Calculated properties

When In2GaP3 (P3m1) (-2.25% biaxial strain in the (0001) plane) is calculated with DFT-r2SCAN, the volume per atom is 23.1 Å^3/atom.